Computed values

Calculations on a Cu-on-Zr substitution in monoclinic zirconium oxide (space group P2_1/c, monoclinic) (charge 0, spin 1/2, about C1 symmetry, nucleus: Zr with 7 O at 2.05 to 2.28 Å, 2.11 Å from the atom with the most spin) with DD-PBE0 on HSE06 geometries (remark: hardly checked against measurements for such a metal; the isotropic part lacks core polarization) yield an anisotropic component (A∥ − A_iso)/2 of the ⁹¹Zr hyperfine tensor of 0.54 MHz.